First-principles data

film of Pm3̄m TbHg(100) on Pnma SrCaGe(100) / r2SCAN+rVV10 with HSE06 band edges (remark: this method failed a lab check: a barrier's change between two metals on one substrate; 4f levels left out) / electron barrier height 0.614 eV / hole barrier height 0.243 eV